Q: What does PBE+D3 give for MgZnSe2(11-20) surface [No. 160] (slab thickness = 8.3 Å) (remark: doubtful: it includes the strain energy of another functional's geometry)?
A: The specific surface energy is 0.55 J m-2.

Task: estimate the DFT (LDA) result for InGaSb2(11-20) surface [No. 156] (slab thickness = 8.9 Å).
Answer: specific surface energy 0.47 J m-2

Task: estimate the SevenNet-l3i5 (machine-learned potential) result for FeB-type titanium monosilicide(001) surface (slab thickness = 7.4 Å).
Answer: specific surface energy 2.35 J m-2

Q: What does rVV10 give for B20 cobalt monosilicide(001) surface (slab thickness = 8.9 Å) (remark: doubtful: it includes the strain energy of another functional's geometry)?
A: The specific surface energy is 2.05 J m-2.

Q: What does DFT-r2SCAN give for ScAu2(001) surface [No. 139] (slab thickness = 8.8 Å) (remark: doubtful: it includes the strain energy of another functional's geometry)?
A: The specific surface energy is 1.61 J m-2.

Q: What does PET-OMat-S (machine-learned potential) give for the (001) surface of rock-salt ScBi [Fm-3m] (11.9 Å film)?
A: The specific surface energy is 0.46 J m-2.

Task: estimate the DFT-PBEsol result for the (001) surface of Au3Cd2 [C2/m] (14.2 Å film).
Answer: specific surface energy 0.94 J m-2

Task: estimate the MACE-MPA-0 (machine-learned potential) result for CrMnTe2(10-10) surface [No. 164] (slab thickness = 10.6 Å).
Answer: specific surface energy 0.37 J m-2

Q: What does DFT-PBEsol give for a (001)-oriented surface of TaSi2 (tantalum disilicide) [No. 139] (slab thickness = 4.1 Å)?
A: The specific surface energy is 2.26 J m-2.

Task: estimate the PET-MAD-S 1.6 (machine-learned potential) result for TaNb(010) surface [No. 65] (slab thickness = 9.3 Å).
Answer: specific surface energy 2.33 J m-2

Q: What does DFT-PBEsol give for PtPdTe4(001) surface [No. 14] (slab thickness = 6.6 Å)?
A: The specific surface energy is 0.35 J m-2.

Q: What does optB86b-vdW give for hexagonal gallium nitride(10-10) surface (slab thickness = 11.0 Å) (remark: doubtful: it includes the strain energy of another functional's geometry)?
A: The specific surface energy is 1.94 J m-2.

Task: estimate the DFT-r2SCAN result for monoclinic gallium oxide(001) surface (slab thickness = 22.6 Å).
Answer: specific surface energy 1.34 J m-2

Q: What does MS2 give for NiAs-type vanadium phosphide(10-10) surface [No. 194] (slab thickness = 5.4 Å) (remark: doubtful: it includes the strain energy of another functional's geometry)?
A: The specific surface energy is 1.78 J m-2.

Task: estimate the MACE-MPA-0 (machine-learned potential) result for TiTaC2(11-20) surface [No. 166] (slab thickness = 6.2 Å).
Answer: specific surface energy 3.08 J m-2

Q: What does SevenNet-l3i5 (machine-learned potential) give for BaZnAsF(100) surface [No. 129] (slab thickness = 4.2 Å)?
A: The specific surface energy is 0.40 J m-2.

Q: What does DFT-PBEsol give for a (0001)-oriented surface of SnO2 (tin dioxide) [No. 154] (slab thickness = 10.6 Å) (remark: doubtful: it includes the strain energy of another functional's geometry)?
A: The specific surface energy is 0.39 J m-2.

Task: estimate the DFT-PBE result for a (001)-oriented surface of AgP2 (silver diphosphide) [No. 14] (slab thickness = 10.7 Å) (remark: doubtful: it includes the strain energy of another functional's geometry).
Answer: specific surface energy 0.97 J m-2

Task: estimate the r²SCAN+D3(BJ) result for the (100) surface of ZrTiO4 [Pmma] (5.8 Å film).
Answer: specific surface energy 1.09 J m-2

Q: What does RPBE give for Zn2Ti3O8(0001) surface [No. 166] (slab thickness = 9.4 Å) (remark: doubtful: it includes the strain energy of another functional's geometry)?
A: The specific surface energy is 0.22 J m-2.

Task: estimate the DFT (LDA) result for 2H-silver(0001) surface (slab thickness = 7.1 Å).
Answer: specific surface energy 1.13 J m-2
Measurements on Ag (Fm-3m) find a mean surface energy of 1.14 J/m².

Task: estimate the DFT-PBEsol result for anti-Ruddlesden-Popper Sr4Sb2O(100) surface [No. 139] (slab thickness = 4.9 Å).
Answer: specific surface energy 0.64 J m-2

Q: What does DFT-PBEsol give for AlB2-type CaGa2(11-20) surface (slab thickness = 4.3 Å) (remark: doubtful: it includes the strain energy of another functional's geometry)?
A: The specific surface energy is 1.01 J m-2.

Q: What does PET-OMat-S (machine-learned potential) give for the (001) surface of CoNiGeSi [P21/m] (11.7 Å film)?
A: The specific surface energy is 1.51 J m-2.